Simulation summary

formula, symmetry, system, theory, calculated band gap Eg [eV], experimental value
In2Te3 (indium(III) telluride), "Imm2, no. 44", +3% uniaxial strain parallel to [001], PBEsol0, 1.19, unstrained In2Te3 (F-43m): band gap 1.0 eV (298 K)